First-principles data

When Ba2H3I (space group P-3m1, trigonal) is calculated with r²SCAN shifted to the HSE06 gap, the onset of direct absorption at 1 per μm is 3.55 eV, the calculated onset above band gap is 0.40 eV, the onset of direct absorption at 10 per μm is 3.86 eV, the direct absorption at 589 nm is 0.00 per μm and the efficiency of an ideal solar cell 0.5 μm thick by direct absorption is 0.9 %.

When LaBiO4 (space group C2/c) is calculated with DFT-r2SCAN, the elastic constant (C46) is -4.3 GPa.

We ran DFT-r2SCAN on SnMo3N (space group Pm-3m, cubic) and found that its nearest neighbours (Mo–N) is 2.08 Å and its nearest neighbours (Mo–Sn) is 2.94 Å.

When Nb2FeSi3 (space group P63/mmc) is calculated with DFT-r2SCAN, the resistivity times mean free path along worst axis is 30.0 ×10⁻¹⁶ Ω m².